DFT results

formula, space group, system, method, remark, result
CaAuGa6, "P4/mmm, tetragonal", +3% isotropic strain within the (001) plane, PBEsol, -, volume 20.0 Å³/atom
ScSbSeTe2, R3m, -, r²SCAN+D3(BJ), -, hole mass (harmonic mean over directions) 0.402 m_e; shear modulus (Hill average) 23.24 GPa; Young's modulus (Hill average) 57.36 GPa; elastic constant C11 82.84 GPa; elastic constant C12 23.42 GPa
La2Ni4CoSi3, P-4m2, +1.8% shear strain between [100] and [001], PBEsol, -, calculated band gap 0.00 eV
SnCdS2, "P-3m1, trigonal", -, PET-OMat-S (machine-learned potential), without LO-TO splitting, top optical phonon 219 cm-1